{"compound": "monolayer SiS (SnS type)", "system": "uniform polarization reversal at fixed lattice, at the transition state", "method": "r²SCAN+rVV10", "remark": "not checked against measurements", "closest Si–S contact around 5-coordinate Si [angstrom]": 2.23, "max d(Si-S) for CN(Si) = 5 [angstrom]": 3.38, "closest Si–S contact around 3-coordinate Si [angstrom]": 2.22, "max d(Si-S) for CN(Si) = 3 [angstrom]": 2.37}